Formula & System & Theory & Remark & Result \\
\hline
bilayer of α-In2Se3 (fourfold side down) sliding from AbBcA BaAcB to AbBcA CbBaC stacking & stacking written from the bottom layer up, anion sites capitalized & r2SCAN+rVV10 & not checked against measurements; rough, as the gap is nearly or fully closed; a layer's own planes slip at some shifts, so it may keep its form only by symmetry & change in the vacuum-to-vacuum electric potential difference, top minus bottom -9.9 mV; switchable vertical polarization in 2D (half the absolute difference in areal dipole density between the two states) 0.044 pC/m; interlayer binding energy (in AbBcA BaAcB stacking) 15.72 meV/Å²; peak interlayer shear stress (out of AbBcA BaAcB stacking) 309 MPa \\
parallel-aligned 2L InSe under interlayer sliding from AbbA-BccB to AbbA-CaaC stacking & stacking written from the bottom layer up, anion sites capitalized & r2SCAN+rVV10 & not checked against measurements & change in the vacuum-to-vacuum electric potential difference, top minus bottom 2.3 mV; switchable vertical polarization in 2D (half the absolute difference in areal dipole density between the two states) 0.010 pC/m; binding energy between the layers 14.76 meV Å⁻²; sliding activation barrier Ea 18.84 meV per unit cell; areal sliding energy barrier 1.356 meV Å⁻²; maximum shear stress along the interlayer sliding path 296 MPa \\